[r²SCAN on HSE06 geometries] MgO, B at the Mg position neighboring B at the Mg position (B_Mg–B_Mg), charge +1, spin 1/2, about C2 symmetry, nucleus: O with 1 B at 1.49 Å and 5 Mg at 2.10 to 2.38 Å, 1.49 Å from the atom with the most spin, mean of 2 alike (remark: this charge is never the stable one; in a test radical the isotropic part was over 25% off the all-electron value): ¹⁷O hyperfine coupling (Axx + Ayy + Azz)/3 = -27.4 MHz, axial component of the ¹⁷O hyperfine tensor, (A∥ − A_iso)/2 = -9.83 MHz
[r²SCAN+rVV10 + transition-state theory with a kT/h prefactor] O vacancy near the SiO2/Si(001) interface (model 3), 0.9 Å into the Si from interface 1, total charge 0, reaction: Si-Si + H2O → Si-OH + H-Si (remark: one path at one site in one model; the bonds that change differ from those named; the reactants have a lower arrangement; not checked against measurements): common logarithm of the forward rate coefficient in s⁻¹, with zero-point correction, at 125 °C = 9.4, common logarithm of the forward rate coefficient in s⁻¹, with zero-point correction, at 400 °C = 11.1